Computed values

DFT-r2SCAN predicts that the MnP-type NiSi(010) / 4 atomic planes of hcp Ti(0001) / MnP-type NiSi(010) junction (listed from the bottom up, matched at 1:4:1 surface cells, strained by up to 3.4%, each crystal's close-packed rows turned from the last one's by 13° then 13°) (remark: an idealized interface; a layer is distorted or partly rebuilt) has an interlayer spacing (between the lower NiSi and the Ti) of 1.85 Å, a minimum interatomic distance d_min(Si–Ti) from the lower NiSi slab to the Ti layer of 2.45 angstrom and a minimum interatomic distance d_min(Ni–Ti) from the lower NiSi slab to the Ti layer of 2.45 angstrom.

DFT-r2SCAN predicts that the bcc Mo(110) / AlAu2-terminated P21/m AuAl(101) junction (listed from the bottom up, matched at 13:3 surface cells, strained by up to 1.7%, each crystal's close-packed rows turned from the last one's by 6°) (remark: an idealized interface; a lower structure may exist) has an interlayer spacing between the lower Mo and the upper AuAl of 2.36 angstrom, a shortest interfacial Mo–Al bond length, lower Mo to upper AuAl of 2.71 angstrom and a shortest interfacial Mo–Au bond length, lower Mo to upper AuAl of 2.69 angstrom.

DFT-r2SCAN predicts that the heterostructure of two (110)-oriented body-centered cubic tungsten leads separated by 2 atomic planes of (001)-oriented TiN in the rock-salt structure (listed from the bottom up, matched at 15:12:15 surface cells, strained by up to 2.2%, each crystal's close-packed rows turned from the last one's by 8° then 8°) (remark: an idealized interface) has an interlayer separation, lower tungsten to TiN of 2.12 angstrom, a shortest W-N distance across the bottom TiN/W interface of 2.10 angstrom and a shortest W-Ti distance across the bottom TiN/W interface of 2.65 angstrom.

DFT-r2SCAN predicts that the L12 Al3Sc(111) / 4 atomic planes of bcc W(110) / L12 Al3Sc(111) junction (listed from the bottom up, matched at 3:12:3 surface cells, strained by up to 2.6%, close-packed rows parallel, the two leads aligned) (remark: an idealized interface) has an interlayer spacing (between the lower Al3Sc and the W) of 2.29 Å, a minimum interatomic distance d_min(Al–W) from the lower Al3Sc slab to the W layer of 2.67 angstrom and a minimum interatomic distance d_min(Sc–W) from the lower Al3Sc slab to the W layer of 2.84 angstrom.

DFT-r2SCAN predicts that the bcc Mo(110) / 4 atomic planes of fcc Rh(111) / bcc Mo(110) junction (listed from the bottom up, matched at 5:6:5 surface cells, strained by up to 2.8%, each crystal's close-packed rows turned from the last one's by 19° then 19°) (remark: an idealized interface) has a d_interlayer (bottom Mo/Rh) of 2.26 angstrom and a smallest nearest-neighbour Mo–Rh separation between the lower molybdenum crystal and the rhodium of 2.44 angstrom.

DFT-r2SCAN gives the Cu(111) (A1)/LaSi2(100) (ThSi2 prototype) heterojunction (listed from the bottom up, matched at 22:2 surface cells, strained by up to 2.5%, each crystal's close-packed rows turned from the last one's by 12°) (remark: an idealized interface) an interlayer spacing between the lower Cu and the upper LaSi2 of 2.27 angstrom, a shortest interfacial Cu–Si bond length, lower Cu to upper LaSi2 of 2.30 angstrom and a shortest interfacial Cu–La bond length, lower Cu to upper LaSi2 of 2.77 angstrom.

DFT-r2SCAN predicts that the fcc Cu(111) / Pd3Si-terminated Fe2P-type Pd2Si(0001) junction (listed from the bottom up, matched at 7:1 surface cells, strained by up to 1.7%, each crystal's close-packed rows turned from the last one's by 10°) (remark: an idealized interface) has an interlayer spacing between the lower Cu and the upper Pd2Si of 2.11 angstrom, a shortest interfacial Cu–Si bond length, lower Cu to upper Pd2Si of 2.46 angstrom and a shortest interfacial Cu–Pd bond length, lower Cu to upper Pd2Si of 2.54 angstrom.

r2SCAN+rVV10 predicts that the hcp Ru(0001) / one sheet of 2H-MoS2 / hcp Ru(0001) junction (listed from the bottom up, matched at 4:3:4 surface cells, strained by up to 1%, each crystal's close-packed rows turned from the last one's by 30° then 30°, taking the sheet's zigzag rows) (remark: an idealized interface) has an interlayer spacing (between the lower Ru and the 2H-MoS2) of 2.25 Å, a shortest Ru-S distance (between the lower Ru and the 2H-MoS2) of 2.37 Å and a shortest Ru-Mo distance (between the lower Ru and the 2H-MoS2) of 3.78 Å.

DFT-r2SCAN predicts that the hcp Ru(0001) / 4 atomic planes of bcc Ta(110) / hcp Ru(0001) junction (listed from the bottom up, matched at 11:9:11 surface cells, strained by up to 0.1%, each crystal's close-packed rows turned from the last one's by 5° then 5°) (remark: an idealized interface) has an interlayer distance between Ta and the upper Ru of 2.28 angstrom and a shortest Ta–Ru bond length at the upper Ta/Ru interface of 2.57 angstrom.

DFT-r2SCAN predicts that the Ir(111)/Ta(110)/Ir(111) heterostructure (fcc/bcc/fcc, 4 atomic planes of Ta) (listed from the bottom up, matched at 6:5:6 surface cells, strained by up to 0.9%, each crystal's close-packed rows turned from the last one's by 19° then 19°, the two leads twinned) (remark: an idealized interface) has an interlayer distance between Ta and the upper Ir of 2.30 angstrom and a shortest Ta–Ir bond length at the upper Ta/Ir interface of 2.51 angstrom.

DFT-r2SCAN predicts that the hcp Ru(0001) / B20 CoSi(001) junction (listed from the bottom up, matched at 15:5 surface cells, strained by up to 1.2%, each crystal's close-packed rows turned from the last one's by 3°) (remark: an idealized interface) has an interlayer spacing between the lower Ru and the upper CoSi of 2.34 angstrom, a shortest interfacial Ru–Si bond length, lower Ru to upper CoSi of 2.30 angstrom and a shortest interfacial Ru–Co bond length, lower Ru to upper CoSi of 2.30 angstrom.

DFT-r2SCAN gives the MnP-type NiSi(010) / C11b WSi2(110) junction (listed from the bottom up, matched at 5:8 surface cells, strained by up to 2.2%, each crystal's close-packed rows turned from the last one's by 2°) (remark: an idealized interface) an interlayer spacing (between the lower NiSi and the upper WSi2) of 2.12 Å, a shortest Si-Si distance (between the lower NiSi and the upper WSi2) of 2.38 Å, a shortest Si-W nearest-neighbor distance from the bottom NiSi to the top WSi2 of 2.40 angstrom, a shortest Ni-Si nearest-neighbor distance from the bottom NiSi to the top WSi2 of 2.22 angstrom and a shortest Ni-W nearest-neighbor distance from the bottom NiSi to the top WSi2 of 2.61 angstrom.

DFT-r2SCAN predicts that the Al-terminated θ-CuAl2(110) / 4 atomic planes of rock-salt TiN(001) / Al-terminated θ-CuAl2(110) junction (listed from the bottom up, matched at 5:12:5 surface cells, strained by up to 2.8%, each crystal's close-packed rows turned from the last one's by 16° then 16°) (remark: an idealized interface; a lower structure may exist) has an interlayer spacing at the TiN/top CuAl2 interface of 2.07 angstrom, a smallest nitrogen-aluminum distance between the TiN and the upper CuAl2 of 1.89 angstrom, a smallest nitrogen-copper distance between the TiN and the upper CuAl2 of 1.95 angstrom, a smallest titanium-aluminum distance between the TiN and the upper CuAl2 of 2.74 angstrom and a smallest titanium-copper distance between the TiN and the upper CuAl2 of 2.59 angstrom.

DFT-r2SCAN predicts that the Os(0001)/Ir(111) interface (hcp/fcc) (listed from the bottom up, strained by up to 0.4%, close-packed rows parallel) (remark: an idealized interface) has an interlayer separation d (lower Os/upper Ir) of 2.18 angstrom and a minimum Os-Ir distance between the bottom Os layer and the top Ir layer of 2.69 angstrom.

DFT-r2SCAN gives the stack with 4 ML of (110) BCC Nb between bottom and top (110) BCC Mo (listed from the bottom up, strained by up to 3.1%, close-packed rows parallel) (remark: an idealized interface) a d_interlayer (bottom Mo/Nb) of 2.28 angstrom and a smallest nearest-neighbour Mo–Nb separation between the lower molybdenum crystal and the niobium of 2.78 angstrom.

DFT-r2SCAN gives the hcp Ru(0001) / 4 atomic planes of CsCl-type NiAl(110) / hcp Ru(0001) junction (listed from the bottom up, matched at 13:7:13 surface cells, strained by up to 1.5%, close-packed rows parallel) (remark: an idealized interface) an interlayer separation, lower ruthenium to NiAl of 2.19 angstrom, a shortest Ru-Al distance across the bottom NiAl/Ru interface of 2.53 angstrom and a shortest Ru-Ni distance across the bottom NiAl/Ru interface of 2.56 angstrom.

r2SCAN+rVV10 gives the bcc Mo(110) / one sheet of graphene / CsCl-type NiAl(110) junction (listed from the bottom up, matched at 19:26:12 surface cells, strained by up to 2.5%, each crystal's close-packed rows turned from the last one's by 5° then 8°, taking the sheet's zigzag rows) (remark: an idealized interface) an interlayer spacing (between the lower Mo and the graphene) of 2.28 Å and a shortest Mo-C distance (between the lower Mo and the graphene) of 2.24 Å.

DFT-r2SCAN gives the Si-terminated fluorite NiSi2(111) / 4 atomic planes of bcc Ta(110) / Si-terminated fluorite NiSi2(111) junction (listed from the bottom up, matched at 5:8:5 surface cells, strained by up to 1.2%, each crystal's close-packed rows turned from the last one's by 25° then 25°, the two leads aligned) (remark: an idealized interface) an interlayer spacing (between the Ta and the upper NiSi2) of 2.08 Å, a min. interfacial d(Ta-Si) (Ta layer to top NiSi2) of 2.47 angstrom and a min. interfacial d(Ta-Ni) (Ta layer to top NiSi2) of 2.97 angstrom.

DFT-r2SCAN predicts that a pair of (110)-oriented C11b MoSi2 crystals joined through 7 atomic (111) planes of B1-structure TaN with N termination (listed from the bottom up, matched at 3:7:3 surface cells, strained by up to 3.3%, each crystal's close-packed rows turned from the last one's by 19° then 19°) (remark: an idealized interface) has an interlayer spacing at the TaN/top MoSi2 interface of 1.93 angstrom, a smallest nitrogen-silicon distance between the TaN and the upper MoSi2 of 1.83 angstrom, a smallest nitrogen-molybdenum distance between the TaN and the upper MoSi2 of 2.21 angstrom, a smallest tantalum-silicon distance between the TaN and the upper MoSi2 of 2.90 angstrom and a smallest tantalum-molybdenum distance between the TaN and the upper MoSi2 of 2.88 angstrom.

DFT-r2SCAN predicts that the heterostructure of two (110)-oriented body-centered cubic molybdenum leads separated by 4 atomic planes of (001)-oriented ZrN in the rock-salt structure (listed from the bottom up, matched at 6:4:6 surface cells, strained by up to 2%, each crystal's close-packed rows turned from the last one's by 11° then 11°) (remark: an idealized interface) has an interlayer separation, lower molybdenum to ZrN of 2.50 angstrom, a shortest Mo-N distance across the bottom ZrN/Mo interface of 2.22 angstrom and a shortest Mo-Zr distance across the bottom ZrN/Mo interface of 2.66 angstrom.

DFT-r2SCAN predicts that the D022 Al3Nb(112) / 7 atomic planes of N-terminated rock-salt TiN(111) / D022 Al3Nb(112) junction (listed from the bottom up, matched at 3:10:3 surface cells, strained by up to 3.1%, each crystal's close-packed rows turned from the last one's by 28° then 28°, the two leads aligned) (remark: an idealized interface; a lower structure may exist) has an interlayer spacing at the TiN/top Al3Nb interface of 1.05 angstrom, a smallest nitrogen-aluminum distance between the TiN and the upper Al3Nb of 1.92 angstrom, a smallest nitrogen-niobium distance between the TiN and the upper Al3Nb of 2.04 angstrom, a smallest titanium-aluminum distance between the TiN and the upper Al3Nb of 2.83 angstrom and a smallest titanium-niobium distance between the TiN and the upper Al3Nb of 2.83 angstrom.

DFT-r2SCAN gives the hcp Ti(0001) / fcc Al(111) junction (listed from the bottom up, strained by up to 2%, close-packed rows parallel) (remark: an idealized interface) an interlayer separation d (lower Ti/upper Al) of 2.28 angstrom and a minimum Ti-Al distance between the bottom Ti layer and the top Al layer of 2.82 angstrom.

DFT-r2SCAN gives the fcc Al(111)/TiN(001)/fcc Al(111) junction with 4 atomic layers of rock-salt TiN (listed from the bottom up, matched at 12:10:12 surface cells, strained by up to 3.7%, close-packed rows parallel, the two leads aligned) (remark: an idealized interface) an interlayer separation, lower aluminum to TiN of 2.06 angstrom, a shortest Al-N distance across the bottom TiN/Al interface of 2.02 angstrom and a shortest Al-Ti distance across the bottom TiN/Al interface of 2.85 angstrom.

DFT-r2SCAN gives the fcc Rh(111) / 1 atomic plane of hcp Ru(0001) / fcc Rh(111) junction (listed from the bottom up, strained by up to 0.4%, close-packed rows parallel, the two leads twinned) (remark: an idealized interface) an interlayer distance between Ru and the upper Rh of 2.14 angstrom and a shortest Ru–Rh bond length at the upper Ru/Rh interface of 2.65 angstrom.

DFT-r2SCAN gives the stack with 4 ML of (110) BCC W between bottom and top (110) BCC Mo (listed from the bottom up, strained by up to 0.4%, close-packed rows parallel) (remark: an idealized interface) an interlayer distance between W and the upper Mo of 2.24 angstrom and a shortest W–Mo bond length at the upper W/Mo interface of 2.74 angstrom.

DFT-r2SCAN predicts that the hcp Ru(0001) / L12 Al3Lu(111) junction (listed from the bottom up, matched at 13:3 surface cells, strained by up to 2.3%, each crystal's close-packed rows turned from the last one's by 16°) (remark: an idealized interface) has an interlayer spacing between the lower Ru and the upper Al3Lu of 2.22 angstrom, a shortest interfacial Ru–Al bond length, lower Ru to upper Al3Lu of 2.43 angstrom and a shortest interfacial Ru–Lu bond length, lower Ru to upper Al3Lu of 2.56 angstrom.

DFT-r2SCAN predicts that the bcc Mo(110) / 7 atomic planes of Ta-terminated rock-salt TaN(111) / fcc Cu(111) junction (listed from the bottom up, matched at 10:9:12 surface cells, strained by up to 3.8%, each crystal's close-packed rows turned from the last one's by 0° then 29°) (remark: an idealized interface; a lower structure may exist) has an interlayer separation, lower molybdenum to TaN of 2.34 angstrom, a shortest Mo-N distance across the bottom TaN/Mo interface of 3.67 angstrom and a shortest Mo-Ta distance across the bottom TaN/Mo interface of 2.72 angstrom.

DFT-r2SCAN predicts that the MnP-type NiSi(010) / 4 atomic planes of bcc Mo(110) / MnP-type NiSi(010) junction (listed from the bottom up, matched at 3:13:3 surface cells, strained by up to 3.3%, each crystal's close-packed rows turned from the last one's by 1° then 1°) (remark: an idealized interface; a lower structure may exist) has an interlayer spacing (between the lower NiSi and the Mo) of 2.16 Å, a minimum interatomic distance d_min(Si–Mo) from the lower NiSi slab to the Mo layer of 2.47 angstrom and a minimum interatomic distance d_min(Ni–Mo) from the lower NiSi slab to the Mo layer of 2.45 angstrom.

DFT-r2SCAN predicts that the Cu(111) (A1)/RuSi(110) (CsCl prototype) heterojunction (listed from the bottom up, matched at 20:9 surface cells, strained by up to 1.1%, each crystal's close-packed rows turned from the last one's by 14°) (remark: an idealized interface) has an interlayer spacing between the lower Cu and the upper RuSi of 2.25 angstrom, a shortest interfacial Cu–Si bond length, lower Cu to upper RuSi of 2.32 angstrom and a shortest interfacial Cu–Ru bond length, lower Cu to upper RuSi of 2.52 angstrom.

DFT-r2SCAN gives the heterostructure of two (110)-oriented body-centered cubic molybdenum leads separated by 6 atomic planes of (001)-oriented TiN in the rock-salt structure (listed from the bottom up, matched at 7:5:7 surface cells, strained by up to 2.6%, each crystal's close-packed rows turned from the last one's by 9° then 9°) (remark: an idealized interface) an interlayer spacing between the TiN and the upper Mo of 2.13 angstrom, a d_min(N-Mo) between the TiN and the top Mo of 2.12 angstrom and a d_min(Ti-Mo) between the TiN and the top Mo of 2.55 angstrom.

DFT-r2SCAN gives the bcc W(110) / Pd3Si-terminated Fe2P-type Pd2Si(0001) junction (listed from the bottom up, matched at 21:4 surface cells, strained by up to 1.9%, each crystal's close-packed rows turned from the last one's by 14°) (remark: an idealized interface) an interlayer spacing between the lower W and the upper Pd2Si of 2.24 angstrom, a shortest interfacial W–Si bond length, lower W to upper Pd2Si of 2.47 angstrom and a shortest interfacial W–Pd bond length, lower W to upper Pd2Si of 2.63 angstrom.

DFT-r2SCAN gives the TiN(001)/Rh(111) (rock-salt/fcc) heterostructure (listed from the bottom up, matched at 11:16 surface cells, strained by up to 1.2%, each crystal's close-packed rows turned from the last one's by 4°) (remark: an idealized interface) an interlayer spacing (between the lower TiN and the upper Rh) of 2.27 Å, a shortest distance from N atoms in the lower TiN to atoms of the upper Rh slab of 2.20 angstrom and a shortest distance from Ti atoms in the lower TiN to atoms of the upper Rh slab of 2.37 angstrom.